DFT results

DFT (r2SCAN) run on W4ReB2P [I4/mcm], (114) surface finished: surface formation energy = 2.44 J m-2
DFT (r2SCAN) run on Ge6 Ho5 Li4 Ni4 [P4/mbm, #127] (remark: 4f levels left out) finished: calculated band gap Eg = 0.00 eV
DFT (r2SCAN) run on Mn1 Si1 Ti1 [Pnma, #62] finished: average energy of a set of vacancies = 2.40 eV
r2SCAN+rVV10 run on In19Se18 [P-3m1] finished: formation energy from the elements = -0.58 eV/atom
hybrid DFT (HSE06) run on Ac2 Al1 O6 V1 [Fm-3m, #225] finished: calculated minimum direct band gap = 2.68 eV, ρ_calc = 8.75 g/cm3, energy relative to competing phases = 6 meV atom⁻¹
DFT (r2SCAN) run on Ca6 O9 Sc2 [P-31m, #162] finished: bulk modulus B0 = 118 GPa
hybrid DFT (HSE06) run on K2 Mg1 Te2 [Ibam, #72] finished: calculated band gap Eg = 3.26 eV
the study of doping limits (r2SCAN, against HSE06's band edges) run on Ga5 Li3 N6 [R3m, #160] finished: EF − EV at the p-type doping limit = 1.74 eV, n-type doping limit below the conduction band minimum = 0.74 eV, lower of the two doping limits, each measured into the gap from its band edge = 0.74 eV
DFT (r2SCAN) run on Ba1 O3 Re1(100) surface [Pm-3m, #221] finished: surface formation energy = 1.53 J m-2
r2SCAN+rVV10 run on ZnSc2Se4 spinel finished: bulk modulus B0 = 71 GPa
G₀W₀@HSE06 with spin-orbit coupling run on Ag3 Au1 Bi3 Cr16 Na1 O56 [I4, #79], start: HSE06 finished: calculated band gap Eg = 2.58 eV
hybrid DFT (HSE06) run on Bi2HgO2SeS [Pmm2] finished: calculated band gap Eg = 0.95 eV